DFT results

Al1 In4 P3 Sb2 in Imm2, at p = 4 GPa; HSE; lattice constant a 4.200 angstrom; unit cell dimension b 4.228 angstrom; unit cell dimension c 29.76 angstrom; mass per unit volume 5.170 g cm⁻³; mean nearest-neighbor separation 2.550 angstrom; minimum first-shell distance around Sb 2.594 angstrom